CrIr(1 0 0) slab (Pmma, orthorhombic), t_film = 12.5 Å
functional: hybrid DFT (HSE06)
remark: doubtful: it includes the strain energy of another functional's geometry
surface formation energy: 2.60 J m⁻²

PdZn3(1 1 1) slab (Pm-3m, cubic), t_film = 8.8 Å
functional: DFT (LDA)
remark: doubtful: it includes the strain energy of another functional's geometry
surface formation energy: 1.29 J m⁻²

Au4InSi(1 0 0) slab (P-1, triclinic), t_film = 8.9 Å
functional: hybrid DFT (HSE06)
remark: doubtful: it includes the strain energy of another functional's geometry
surface formation energy: 0.69 J m⁻²

Zr2TiSi2(1 0 0) slab (P4/mbm, tetragonal), t_film = 6.8 Å
functional: DFT-PBEsol
surface formation energy: 2.56 J m⁻²